Simulation summary

Titanium-site cadmium in tetragonal strontium titanate (net spin 1 μB at charge +1 and 0 μB at charge 0, in a metastable form at charge 0) was studied in HISS (remark: depends on the cell's size; the host itself traps this carrier about as well; may include a distortion of the host itself; this method missed its lab check), where its (0/+1) level relative to the valence band maximum equals 0.82 eV and its (0/+1) level's depth below the conduction band minimum equals 3.24 eV.
Within rev-vdW-DF2, the reaction IrCp(CO)2* → Ir(CO)2* + (Cp)* on Ir(111) precovered with 1.9 (Cp) per nm² (1.61 nm² cell) (remark: the layer has a lower arrangement that the search missed) is found to have a d(Ir–C) at the transition state for the bond being cleaved of 2.56 Å, a TS imaginary mode frequency with a frozen slab (absolute value) of 238 cm⁻¹, a Q_ads^TS (Bader, net) of -0.34 e and a zero-point energy correction to the forward activation energy of -0.04 eV.
Within rev-vdW-DF2, Rh(111) precovered with 10.2 Si/nm² and bearing adsorbed Rh(C2H4)2(acac) (1.57 nm² cell, acac: acetylacetonate) (remark: this method missed its lab check on clean surfaces; the surface itself rearranges; a bond is so stretched that an adsorbate may be little more than its pieces; an adsorbed state may be short-lived) is found to have an adsorption energy E_ads (negative = bound) of -3.68 eV.
Within ωB97X-D3(BJ), Ta(CH3O)2I3 + CH3OH → Ta(CH3O)3I2 + HI (gas-phase protonolysis) is found to have a d(Ta–O) of the new bond in the first product of 1.86 Å, a Mayer bond order (MBO) of the newly formed Ta–O bond in the first product of 1.22, a Hirshfeld partial charge on the Ta atom of the first product of 0.66 e, a length of the newly formed H–I bond in the second product of 1.61 Å and a Mayer bond order (MBO) of the newly formed H–I bond in the second product of 0.99.
Within r2SCAN+rVV10, the reaction NH3(g) → NH2* + H* (dissociative adsorption; NH2 goes to the Al atom and H to the As atom) at two bonded surface atoms (bare Al and bare As) on bare (110) face of AlAs (1.36 nm² cell) (remark: charges from the smooth valence density) is found to have a q_Bader of the atoms that came from the gas, at the transition state of -0.70 e and a combined Bader charge of the gas-phase-derived atoms in the adsorbed product state of -1.15 e.
Within r2SCAN+rVV10, a shorted metal-ferroelectric-metal structure of Pca2_1 ZrO2(001) with W(110) as top and bottom electrodes (8 cation planes thick, bcc W strained to fit the film, abrupt single-domain model, polarization counted from cubic fluorite, with 1/2 O added for each outermost cation at its top interface, polarized away from the top interface, at the interface that the polarization points away from) (remark: not checked against measurements) is found to have a surface density of contacts between the film's O and the electrode's W of 26.3 per nm², a shortest contact distance between film O and electrode W atoms of 1.97 Å, an average O(film)–W(electrode) contact distance of 2.14 Å, a surface density of contacts between the film's Zr and the electrode's W of 23.8 per nm², a shortest contact distance between film Zr and electrode W atoms of 3.03 Å and an average Zr(film)–W(electrode) contact distance of 3.53 Å.
the reaction CH3NH* → CH3* + NH* on Al/Cu-terminated θ-CuAl2(101) was studied in RPBE//rev-vdW-DF2 (remark: not checked against measurements), where its reaction energy for separately adsorbed reactants and products equals -0.33 eV.
The etch step (*C)2(*CF)CF + F(g) → (*C)(*CF)CF2 + *C• (F• breaking the C-C back bond) on diamond(100)-(2×1), with one F on each dimer atom (1.01 nm² cell) was studied in transition-state theory on r2SCAN+rVV10 (remark: this method missed its lab check on barriers; semilocal DFT tends to lower or remove radicals' barriers), where its log10 of the rate per empty site in s⁻¹ for gas-phase reactant at 1 Torr crossing the barrier at 25 °C equals -39.7, its log10 of the rate per empty site in s⁻¹ for gas-phase reactant at 1 Torr crossing the barrier at 250 °C equals -21.2, its log10 of the rate per empty site in s⁻¹ for gas-phase reactant at 1 Torr crossing the barrier at 600 °C equals -11.2 and its log10 of the rate constant (s⁻¹) from the adsorbed state at 25 °C equals -33.6.
Within DD-r2SCAN, Sc on Hf's site next to Y on Zr's site in HfZrO4 in Pc (an ordered alloy, in its lowest form at each charge) (remark: the pair may not be bound; not checked against measurements) is found to have a relaxation volume (charge state -2, electron reservoir at the VBM) of 8.1 Å3, a V_rel (q = -2, E_F = CBM) of 3.7 Å3, a sensitivity of the defect formation energy to biaxial tensile strain in the (001) plane, charge state -2, electron chemical potential at the VBM of -132 meV/% and a strain derivative of the defect formation energy under uniaxial tension along [100], charge state -2, Fermi level at the VBM of 13 meV/%.
Within PBEsol ΔSCF on r2SCAN+rVV10 geometries, a surface O atom (bonded to H and Hf, and to Hf of the adsorbate; 0.8 Å above the adsorbate-free surface's top heavy atom) beside the adsorbed product of the step O-H* + (O)2Hf(NEtMe)2* → (O)3Hf(NEtMe)* + HNEtMe (earlier: Hf(NEtMe)4 binds at O-H and loses NEtMe as HNEtMe, then the grafted group loses NEtMe as HNEtMe to another O-H) on hydroxylated (001) face of monoclinic-phase HfO2 bearing 7.6 bridging OH groups per square nanometer (coverage 0.95 per nm²) (remark: its lab check passed, but had no case like this; the product may have lower forms) is found to have an O 1s binding energy (referenced to the vacuum level of the adsorbate-free surface, calibrated to one measured line) of 537.02 eV and a ΔE_B(O 1s) relative to the substrate line of 1.61 eV.
A nitrogen vacancy defect in zinc-blende boron nitride (net spin 1 μB at charge +2 and 0 μB at charge +1) was studied in DD-r2SCAN, where its (+1/+2) level relative to the valence band maximum equals 1.14 eV and its (+1/+2) level's depth below the conduction band minimum equals 5.54 eV.
an O vacancy near the interface of orthorhombic HfO2(100) on amorphous SiO2 (0.6 Å into the amorphous SiO2 from interface 1, at a site bonded to 1 Hf + 1 Si) was studied in r2SCAN (remark: one site in one model; the same calculation in HSE06 missed its lab check), where its effective Hubbard correlation energy U of the defect at charge +1 equals -1.23 eV and its effective Hubbard correlation energy U of the defect at charge 0 equals 2.74 eV.
Within DD-PBE0 on HSE06 geometries, a scandium–vacancy defect pair (Sc_{Ga}–Vac_{Ga}) in hexagonal gallium nitride (charge 0, spin 3/2, about Cs symmetry, nucleus: Ga with 4 N at 1.92 to 1.94 Å, 3.9 Å from the atom with the most spin, mean of 2 alike) is found to have a ⁶⁹Ga nuclear quadrupole coupling eQV_zz/h of 11.7 MHz and a net spin within the atom's Voronoi cell of -0.005 electrons.
Within r2SCAN, an O vacancy with added N near the interface of amorphous Al2O3 on amorphous InGa3Zn2O8 (0.4 Å into the amorphous Al2O3 from interface 2) (remark: one site in one model; shallow levels aren't counted; the defect moves or rebonds away from this site; includes a wider rearrangement of the stack; a more oxidized form may be more stable) is found to have an energetically favored charge state with the Fermi level at the top of the valence band of amorphous InGa3Zn2O8 of 5 e.
the acid dissociation [Sn(NH3)(H2O)4]²⁺ ⇌ [Sn(NH3)(OH)(H2O)2]⁺ + H2O + H⁺ in water was studied in DLPNO-CCSD(T)/CBS//B3LYP-D4 plus ωB97M-V/SMD solvation with no outer waters and a literature proton hydration energy (remark: the same calculation in ωB97M-V/SMD missed its lab check; the method's mean absolute error on like measurements is 4.4 log units), where its acid dissociation exponent at 25 °C equals -2.4.
Within ωB97M-V//r2SCAN+rVV10, the reaction O-Zr(NMe2)3* + OH → O-Zr(NMe2)2(OH)* + NMe2 (ligand's substitution by a radical; following O-H* + Zr(NMe2)4 → O-Zr(NMe2)3* + HNMe2; the grafted Zr is bonded to one O and one OH of the surface) on alpha-cristobalite SiO2 (101) surface, single silanol coverage 4.9 /nm² (1.63 nm² cell) (remark: not checked against measurements; the starting surface has a lower form) is found to have an overall reaction energy, from separated reactants to separated products of -1.66 eV.
Within G0W0@ωB97X-D3(BJ)//ωB97X-D3(BJ), gaseous BH3(NMe3) (name: trihydrido(trimethylamine)boron) (remark: not checked against measurements) is found to have a binding energy of occupied level 9, counted from the highest, with levels of like energy grouped of 21.1 eV, a binding energy of occupied level 10, counted from the highest, with levels of like energy grouped of 23.9 eV and a binding energy of occupied level 11, counted from the highest, with levels of like energy grouped of 30.1 eV.
a single Zr adatom on bare anatase TiO2(101) was studied in r2SCAN+rVV10 (remark: this method missed its lab check on metal adatoms; the adatom is metastable, as it's lower once it enters or rearranges the surface), where its adsorption energy relative to the free atom (negative = bound) equals -6.169 eV.
the first transition state in the aqueous cleavage of the Si-Si bond of Si(SiH3)F2-SiH3 (a cluster model of silicon) by water (6 further explicit waters, in pure water, associative path; at this point: Si-O forms and H transfer) was studied in ωB97M-V/SMD//B3LYP-D4, where its WBI(Si–Si_leaving) equals 0.93, its IAO partial charge of the central Si equals 1.15 e, its IAO charge q(Si) of the leaving atom equals 0.32 e and its WBI(Si–O, forming) equals 0.41.
Within ωB97M-V/SMD//B3LYP-D4, the second intermediate in the aqueous cleavage of the Hf-O bond of Hf(OH)3-OY(OH)2(H2O) (a cluster model of doped or mixed HfO2) by HF2⁻ (3 further explicit waters, etchant at 1 mol/L, a path on which the metal first binds the new group; at this point: with the bond whole and a new group other than water on the metal) is found to have a Hf–O(leaving group) Wiberg bond index of 0.54 and an IAO charge q(O) of the leaving atom of -0.83 e.
a single Nb-for-Si substitution in the terminating Si plane of ZrSi2(021) (axes c < a < b) was studied in BEEF-vdW on rescaled rev-vdW-DF2 geometries (remark: the same calculation in rev-vdW-DF2 missed its lab check on pure metals), where its Nb_Si defect formation energy with chemical potentials from solid Nb and solid Si equals 2.27 eV and its segregation energy E_seg with respect to the same type of site at a depth of 5.6 Å (negative if this site is favoured) equals 0.63 eV.
Within HSE06, silicon-site technetium in beta-silicon nitride in P63/m (charge +2, spin 1/2, about Cs symmetry, nucleus: Tc with 4 N at 1.82 to 1.85 Å, part of the defect and with the most spin) (remark: not checked against measurements) is found to have a C_Q(⁹⁹Tc) of 14.9 MHz and a nuclear quadrupole coupling asymmetry η of 0.63.
the bimolecular metathesis of gaseous SiH2(CH3)(N(CH3)2) and Al(CH3)3 to gaseous SiH(CH3)2(N(CH3)2) and AlH(CH3)2 was studied in PW6B95-D3(BJ)//ωB97X-D3(BJ) (remark: not checked against measurements), where its 298 K reaction enthalpy equals -2.2 kJ mol⁻¹.
the gas-phase protolysis Ni(CH2CHCH2)Cp + (CH3)2NNH2 → Ni(CH3N(CH3)NH)Cp + CH3CHCH2 was studied in ωB97X-D3(BJ), where its ΔS‡(298 K, 1 bar) relative to separated reactants on the singlet surface equals -189.4 J/(mol K) and its zero-point energy of the singlet transition state relative to the separated reactants equals -8.2 kJ mol⁻¹.